First-principles data

Calculations on ZnTaO3 in P-1, no. 2 with DFT-r2SCAN (remark: has imaginary modes) yield a softest phonon mode frequency (negative if unstable) of -64 1/cm and a highest phonon frequency ω_max of 978 1/cm.
Calculations on Sr3Mn2HfO9 in P-3m1, no. 164 with r2SCAN+U (remark: has imaginary modes) yield a softest phonon mode frequency (negative if unstable) of -54 1/cm and a highest phonon frequency ω_max of 850 1/cm.
Calculations on FeGeAsO in P4/nmm, no. 129 with r2SCAN+rVV10 (remark: has imaginary modes) yield a softest phonon mode frequency (negative if unstable) of -57 1/cm and a highest phonon frequency ω_max of 502 1/cm.
With DFT-r2SCAN, we obtain for CaTiGeO5 in C2/c, no. 15 (remark: has imaginary modes) a softest phonon mode frequency (negative if unstable) of -89 1/cm and a highest phonon frequency ω_max of 889 1/cm.
With DFT-r2SCAN, we obtain for thortveitite-type Cd2As2O7 in C2/m, no. 12 (remark: has imaginary modes) a softest phonon mode frequency (negative if unstable) of -66 1/cm, a highest phonon frequency ω_max of 990 1/cm and a frequency of the highest longitudinal optical (LO) mode at the Γ point of 990 1/cm.
Calculations on La3TiO6 in Cmc21, no. 36 with r2SCAN+U (remark: has imaginary modes) yield a softest phonon mode frequency (negative if unstable) of -81 1/cm, a highest phonon frequency ω_max of 631 1/cm and a frequency of the highest longitudinal optical (LO) mode at the Γ point of 631 1/cm.
Calculations on Bi2O3 in R-3c, no. 167 with DFT-r2SCAN (remark: has imaginary modes) yield a softest phonon mode frequency (negative if unstable) of -14 1/cm and a highest phonon frequency ω_max of 538 1/cm.
Calculations on CsHg(NO3)Cl2 in P63/mmc, no. 194 with DFT-r2SCAN (remark: has imaginary modes) yield a softest phonon mode frequency (negative if unstable) of -11 1/cm, a highest phonon frequency ω_max of 1383 1/cm and a frequency of the highest longitudinal optical (LO) mode at the Γ point of 1383 1/cm.
Calculations on BiIrF8 in P21/m, no. 11 with r2SCAN+rVV10 (remark: has imaginary modes) yield a softest phonon mode frequency (negative if unstable) of -19 1/cm, a highest phonon frequency ω_max of 695 1/cm and a frequency of the highest longitudinal optical (LO) mode at the Γ point of 692 1/cm.
With r2SCAN+U, we obtain for BaGaWO5 in C2/c, no. 15 (remark: has imaginary modes) a softest phonon mode frequency (negative if unstable) of -290 1/cm and a highest phonon frequency ω_max of 834 1/cm.
With DFT-r2SCAN, we obtain for SnTeO4 in Pnc2 (remark: has imaginary modes) a softest phonon mode frequency (negative if unstable) of -99 1/cm, a highest phonon frequency ω_max of 696 1/cm and a frequency of the highest longitudinal optical (LO) mode at the Γ point of 696 1/cm.
Calculations on Rb2NaTiF6 in Immm, no. 71 with r2SCAN+U (remark: has imaginary modes) yield a softest phonon mode frequency (negative if unstable) of -15 1/cm, a highest phonon frequency ω_max of 578 1/cm and a frequency of the highest longitudinal optical (LO) mode at the Γ point of 578 1/cm.
Calculations on LaAgP2Se6 in P-31c, no. 163 with r2SCAN+rVV10 (remark: has imaginary modes) yield a softest phonon mode frequency (negative if unstable) of -29 1/cm and a highest phonon frequency ω_max of 461 1/cm.
Calculations on BaSnF6 in R-3m, no. 166 with DFT-r2SCAN (remark: has imaginary modes) yield a softest phonon mode frequency (negative if unstable) of -53 1/cm, a highest phonon frequency ω_max of 608 1/cm and a frequency of the highest longitudinal optical (LO) mode at the Γ point of 603 1/cm.
Calculations on VO(PO4) in C2/c, no. 15 with DFT-r2SCAN (remark: has imaginary modes) yield a softest phonon mode frequency (negative if unstable) of -587 1/cm, a highest phonon frequency ω_max of 1206 1/cm and a frequency of the highest longitudinal optical (LO) mode at the Γ point of 1205 1/cm.
With DFT-r2SCAN, we obtain for Pt3Ge in I4/mcm, no. 140 (remark: has imaginary modes) a softest phonon mode frequency (negative if unstable) of -44 1/cm.